Computed values

formula; space group; system; method; remark; result
In2Al2P3As; #156; neutral In monovacancy (V_In) (site 2 of 2), 32-atom cell; hybrid DFT (HSE06); doubtful: the moment doesn't fit the electron count, so bands are partly filled on this k-mesh; "computed largest gap near EF 1.241 eV; computed energy gap between occupied and unoccupied states 0.000 eV; total spin moment per cell 1.5 Bohr magnetons; maximum local spin moment 0.338 Bohr magnetons"
CdHg4Zn3S8; #156; neutral Hg monovacancy (V_Hg) (site 3 of 4), 48-atom cell; DFT (r2SCAN); -; "average displacement of first-nearest-neighbor atoms away from the defect site -0.205 angstrom; largest atomic shift in the host crystal 0.264 angstrom"